Formula & Space group & Theory & Electrons per atom (filled shells, Ti 3d) & Band centre from the Fermi level (filled shells, Ti 3d) [eV] & Electrons per atom (filled shells, P 3p) & Band centre from the Fermi level (filled shells, P 3p) [eV] & Electrons per atom (filled shells, N 2p) & Band centre from the Fermi level (filled shells, N 2p) [eV] \\
\hline
Ti$_3$PN$_2$ & P6$_3$/mmc, No. 194 & r²SCAN & 2.7 & -3.42 & 3.7 & -4.00 & 4.2 & -5.52 \\